Computed values

At the B3LYP-D4/C-PCM level, the intermediate in the aqueous cleavage of the Si-Br bond of Si(SiH3)3-Br (a cluster model of silicon after a halogen's etch) by HF (2 further explicit waters, etchant at 1 mol/L, associative path; at this point: adduct) shows a Si–Br distance to the leaving group of 2.875 angstrom, a new Si–F bond length of 1.753 angstrom and a new bond–leaving group bond angle of 180 deg.